{"compound": "C₅H₅ClN₂", "space_group": "P2₁/c, no. 14", "method": "r2SCAN+rVV10", "m*_DOS (electrons) [m_0]": 13, "effective density of states for electrons at room temperature [per cm³]": 1.1e+21, "CB1–CB2 separation [eV]": 0.00, "m_h* [m_0]": 4.3, "density of states effective mass of holes [m_0]": 3.7, "hole effective density of states (Nv) at room temperature [per cm³]": 1.8e+20}
{"compound": "Na₂AsBr₅", "space_group": "C2, no. 5", "method": "DFT-HSE06", "calculated energy band gap [eV]": 2.5}